Computed values

| crystal | symmetry | system | functional | result | expt. |
|---|---|---|---|---|---|
| Y3Pt2HgPb3 | I-4m2 | no spin | DFT-r2SCAN | density ρ 10.45 g/cc; cohesive energy of the solid 4.48 eV per atom; electronic density of states at the Fermi level N(EF) 0.40 per eV per atom | - |
| rhombohedral Cr1 Hf1 N2 | R-3m | - | DFT-r2SCAN | density ρ 10.52 g/cc; cohesive energy of the solid 6.18 eV per atom; electronic density of states at the Fermi level N(EF) 0.22 per eV per atom | - |
| tetragonal Al2 Li1 Sc3 | P4/nmm | - | DFT-r2SCAN | density ρ 2.74 g/cc; formation energy with respect to competing phases 16 meV/atom; cohesive energy of the solid 3.80 eV per atom; electronic density of states at the Fermi level N(EF) 0.60 per eV per atom | - |
| rhombohedral Ca1 N2 Zr1 | R-3m | - | DFT-r2SCAN | density ρ 4.98 g/cc; cohesive energy of the solid 6.10 eV per atom | - |
| rhombohedral F6 Li1 V1 | R-3 | - | r²SCAN+U | density ρ 2.97 g/cc; formation energy with respect to competing phases -61 meV/atom | - |
| monoclinic zinc iodate (Zn(IO3)2) | P2_1 | - | r²SCAN+rVV10 | density ρ 5.39 g/cc; formation energy with respect to competing phases -85 meV/atom; cohesive energy of the solid 3.09 eV per atom | Zn(IO3)2 (phase not stated): density = 5.063 g/cm³ (278 K) |
| monoclinic Co1 Cu1 F6 Li1 | Pc | - | r²SCAN+U | density ρ 3.25 g/cc; formation energy with respect to competing phases 100 meV/atom | - |
| triclinic As2 B1 F1 O4 | P1 | - | DFT-PBE | density ρ 2.73 g/cc; cohesive energy of the solid 4.93 eV per atom | - |
| tetragonal Cd1 Gd2 Ge2 | P4/mbm | - | DFT-r2SCAN | density ρ 8.30 g/cc; formation energy with respect to competing phases -44 meV/atom; cohesive energy of the solid 4.15 eV per atom; electronic density of states at the Fermi level N(EF) 0.29 per eV per atom | - |
| rhombohedral iron palladium (FePd) | R-3m | - | DFT-r2SCAN | density ρ 9.79 g/cc; formation energy with respect to competing phases 94 meV/atom; cohesive energy of the solid 4.41 eV per atom; electronic density of states at the Fermi level N(EF) 0.88 per eV per atom | - |
| rhombohedral Cl8 Mn3 Na2 | R-3m | - | r²SCAN+rVV10 | density ρ 2.70 g/cc; formation energy with respect to competing phases 4 meV/atom; cohesive energy of the solid 3.59 eV per atom | - |
| tetragonal Ca1 Fe2 Si2 | I4/mmm | - | DFT-r2SCAN | density ρ 4.42 g/cc; cohesive energy of the solid 4.50 eV per atom; electronic density of states at the Fermi level N(EF) 0.39 per eV per atom | - |